{"formula": "AlAuF₆", "sg": "R3̄, No. 148", "xc": "r²SCAN", "volume [Å³/atom]": 12.0}
{"formula": "GaBiS₂", "sg": "R3̄m, No. 166", "xc": "HSE06", "calculated band gap [eV]": 0.00}
{"formula": "TaW₂Ag", "sg": "Fm3̄m, No. 225", "xc": "OFR2", "formation energy [eV/atom]": 0.64}
{"formula": "BaTa₄C₆", "sg": "P4/mmm, No. 123", "xc": "SevenNet-0 (machine-learned potential)", "bulk modulus [GPa]": 180}
{"formula": "Mn₅Pt₄Au", "sg": "P4/mmm, No. 123", "xc": "HLE17", "remark": "not the ground state; doubtful", "spin polarisation near the Fermi level [%]": -45.02}
{"formula": "In₄Sb", "sg": "P3̄m1, No. 164", "xc": "GGA-PBEsol", "density [g/cm³]": 7.521, "mean distance to the nearest neighbour [Å]": 3.275, "lattice constant a [Å]": 3.275, "lattice constant c [Å]": 13.81, "mean distance from the Sb site to its 12 nearest neighbours [Å]": 3.308}
{"formula": "VNi₂Si", "sg": "P2₁/m, No. 11", "case": "15 GPa", "xc": "r²SCAN", "reflectance at 589 nm [%]": 57.17, "refractive index at 589 nm": 3.634, "extinction coefficient at 589 nm": 3.530, "refractive index at 193 nm": 1.829, "extinction coefficient at 193 nm": 1.990}
{"formula": "La₂CrAlO₆", "sg": "P4/mmm, No. 123", "case": "using the Ac₂CrAlO₆ cell parameters", "xc": "mTASK", "largest spin moment on one atom [μB]": 2.998}